Computed values

With HSE06, we obtain for monoclinic (P21/c) ZrO2 with La on 9.38% of the cation sites and V on 9.38% of the cation sites (stress-free, one quasi-random Zr26La3V3O64 cell) (remark: not checked against measurements) a mean electronic dielectric constant of 4.62.
With HSE06, we obtain for P21/c Hf0.5Zr0.5O2 with 12.5% of the cations replaced by Y and 6.25% by Mo (cell and ions relaxed to zero stress, single Hf13Zr13Y4Mo2O64 SQS cell) (remark: not checked against measurements) a mean electronic dielectric constant of 4.46.
With HSE06, we obtain for tetragonal P42/nmc ZrO2 with Sr and Nb substituting 6.25% and 12.5% of the cations, respectively (cell and ions relaxed to zero stress, single Zr26Nb4Sr2O64 SQS cell) (remark: not checked against measurements; the tetragonal cell is distorted, and is tetragonal only on average) a mean electronic dielectric constant of 4.65.
Calculations on P21/c ZrO2 with 3.12% of the cations replaced by Si and 3.12% by Ti (cell and ions relaxed to zero stress, single Zr30SiTiO64 SQS cell) with r²SCAN (remark: not checked against measurements) yield a mean electronic dielectric constant of 4.83.
Calculations on lanthanum- and silicon-doped Pca2_1 HfO2 with the two dopants on 12.5% and 6.25% of the cation sites respectively and 3.12% of the O sites vacant for charge compensation (cell and ions relaxed to zero stress, single Hf26La4Si2O62 SQS cell) with r²SCAN (remark: not checked against measurements) yield a mean electronic dielectric constant of 4.53.
Calculations on Hf0.25Zr0.75O2 in the tetragonal P42/nmc structure with Gd replacing 6.25% of the cations, charge-balanced by vacancies on 1.56% of the O sites (cell and ions relaxed to zero stress, single Zr23Hf7Gd2O63 SQS cell) with r2SCAN+rVV10 (remark: not checked against measurements) yield a mean electronic dielectric constant of 4.96.
Calculations on ZrO2:Al,Cl (P21/c monoclinic) with 6.25% cation-site Al and 3.12% anion-site Cl (cell and ions relaxed to zero stress, single Zr30Al2O62Cl2 SQS cell) with LDA (remark: not checked against measurements) yield a mean electronic dielectric constant of 5.23.
Calculations on tetragonal (P42/nmc) Hf0.5Zr0.5O2 co-doped with Al on 3.12% and Gd on 3.12% of the cation sites, with compensating vacancies on 1.56% of the O sites (cell and ions relaxed to zero stress, single Hf15Zr15AlGdO63 SQS cell) with r²SCAN (remark: not checked against measurements; the tetragonal cell is distorted, and is tetragonal only on average) yield a mean electronic dielectric constant of 4.80.